Calculated properties

isolated slab with 5 metal-atom layers built from bulk P21/c ZrO2 in the (110) orientation, pristine surface
functional: one-shot HSE06 on r²SCAN+rVV10 orbitals and geometries
remark: not checked against measurements
surface energy per unit area (mean of both faces): 1.59 J/m²
ΔE vs. bulk monoclinic (P21/c): 764.7 meV per cation

densified amorphous SiO2, one HCl molecule, at one cell's bottleneck, in a ring of 8 Si and 8 O atoms, centred 1.77 Å from the nearest atom of the undisturbed glass, closest contact H to O 1.71 Å
functional: r²SCAN+rVV10
remark: not checked against measurements; the glass is a bond-switching model; for the intact gas, which may also react with the glass
permeation barrier (highest point on the lowest-barrier path through the glass, relative to the free gas): 1.98 eV
bottleneck energy of the easiest diffusion path through the glass, relative to the most stable site: 2.25 eV
ZPE correction to the permeation barrier: 0.08 eV

surface reaction Al(CH3CH(CH2)CH3)3Cl(ads) → Al(CH3CH(CH2)CH3)3(ads) + Cl(ads) on NiAl(110) with mixed Al/Ni termination
functional: harmonic transition-state theory on r²SCAN+rVV10//rev-vdW-DF2
remark: the same calculation in rev-vdW-DF2 missed its lab check on barriers
log10 of the forward rate constant in s⁻¹ at 200 °C: 8.0
log10 of the forward rate constant in s⁻¹ at 300 °C: 9.0
log10 of the forward rate constant in s⁻¹ at 400 °C: 9.7
log10 of the site-normalized backward rate constant in s⁻¹ at unit coverages, 300 °C: 6.5

gas-phase reaction HfCl2(NH2)2 → HfCl2(NH2) + NH2
functional: a collision-limit estimate on ωB97M(2)//PBE0-D3(BJ)
remark: not checked against measurements
upper-bound log10 k(p→∞) at 200 °C, with k in s⁻¹: -31.2
upper-bound log10 k(p→∞) at 300 °C, with k in s⁻¹: -22.7
upper-bound log10 k(p→∞) at 400 °C, with k in s⁻¹: -16.7

clean (110) surface of RuAl, surface Al atom (bonded to 6 Ru and 4 Al, and to Al of the adsorbate; 0.1 Å below the adsorbate-free surface's top heavy atom) beside intact adsorbed AlMe3, adsorbed at an areal density of 1.00/nm²
functional: PBEsol ΔSCF on r²SCAN+rVV10 geometries
remark: its lab check passed, but had no case like this; its calibration, in a metal, may not carry over
aluminum 2p3/2 electron binding energy below the Fermi level after calibration against a single experimental peak: 71.82 eV

aqueous Si–N bond cleavage by HF2⁻ at a Si(NH2)-NH corner site of the Si4(NH)6 cage model of silicon nitride (other corners H-terminated), 1 M etchant, 3 more waters treated explicitly, associative channel
functional: ωB97M-V/SMD//B3LYP-D4
remark: this method missed its lab check
ΔEel(separated reactants → reactant complex): -47.5 kJ/mol
electronic energy of the first transition state (Si-F bond formation) relative to the separated reactants: -41.7 kJ/mol
electronic energy change from the separated reactants to the first intermediate (adduct): -102.0 kJ/mol
ΔE_elec of INT2 (adduct) vs. separated reactants: -102.0 kJ/mol
electronic energy of TS2 (Si-N bond cleavage) relative to the separated reactants: -98.2 kJ/mol
electronic energy of the post-reaction complex with respect to the separated reactants: -151.6 kJ/mol

monoclinic Ga2O3, Cr_Ga defect, charge +2, spin 1/2, on the Ga site with 4 O at a mean 1.84 Å, about Cs symmetry, nucleus: Ga with 6 O at 1.90 to 2.14 Å, 3.33 Å from the atom with the most spin
functional: DD-PBE0 on HSE06 geometries
remark: the isotropic part lacks core polarization
Fermi contact term for ⁶⁹Ga: 11.2 MHz
⁶⁹Ga anisotropic hyperfine parameter b (A∥ = a + 2b): 1.06 MHz

gas-phase dissociation GaBr3(NHMe2)⁻ → GaBr2(NHMe2) + Br⁻
functional: ωB97M-V//ωB97X-D3(BJ)
remark: not checked against measurements
dissociation energy D_0: 1.49 eV